Calculated properties

β-tin, under uniaxial strain of -1.2% in the [001] direction by WC → density of states N(E) averaged over approximately EF ± 0.2 eV 0.470 states/eV per atom, Fermi-surface average of vF 13.01 10⁵ m/s
Zn2In2GaGe [P1], -0.8% biaxial strain in the (001) plane by HISS+SOC → density of states N(E) averaged over approximately EF ± 0.2 eV 0.293 states/eV per atom
rhombohedral Au2WSe [R-3m] by PBEsol → density of states N(E) averaged over approximately EF ± 0.2 eV 1.279 states/eV per atom, Fermi-surface average of vF 2.524 10⁵ m/s, Voigt–Reuss–Hill shear modulus 25.36 GPa, VRH-averaged elastic modulus E 71.63 GPa, C11 177.3 GPa, C12 95.91 GPa
orthorhombic W2Mo [Cmcm], (001)-plane biaxial strain: +2.4%, cell clamped out of plane by HSE06 → density of states N(E) averaged over approximately EF ± 0.2 eV 0.360 states/eV per atom
TaRhCu2Ni2 [Imm2] by r²SCAN → density of states N(E) averaged over approximately EF ± 0.2 eV 0.636 states/eV per atom, Voigt–Reuss–Hill shear modulus 105.1 GPa, VRH-averaged elastic modulus E 274.6 GPa, Hill-averaged Poisson ratio 0.306, longitudinal sound velocity vl (polycrystalline) 5.608 km/s, transverse acoustic velocity vT in polycrystalline form 2.966 km/s
TiNbCo5Ni [Pmm2], on the lattice of TiNbCo5Al by MS1 (remark: doubtful: the cells may be in different spin or electronic states, so their differences needn't come from the stated change) → density of states N(E) averaged over approximately EF ± 0.2 eV 0.344 states/eV per atom
trigonal Mg2Y3Sn [P-3m1], +1.2% isotropic strain within the (0001) plane by r²SCAN → density of states N(E) averaged over approximately EF ± 0.2 eV 0.608 states/eV per atom, strain energy per atom 3.158 meV/atom, average in-plane stress (tensile positive) 1.584 GPa
CuCN2 [R-3m], -4.5% uniaxial strain along [0001] by PBEsol+D3(BJ) → density of states N(E) averaged over approximately EF ± 0.2 eV 0.473 states/eV per atom, Fermi-surface average of vF 3.999 10⁵ m/s